- copper mercury aluminum sulfide CuHg2AlS4 (I-42m, #121): r2SCAN density 5.88 g/cm³, cohesive energy 3.10 eV/atom
- Ce-Ni compound CeNi (Cmcm, #63): r2SCAN density 8.05 g/cm³, energy above competing phases 123 meV/atom, cohesive energy 4.58 eV/atom, states at Fermi level 1.93 per eV per atom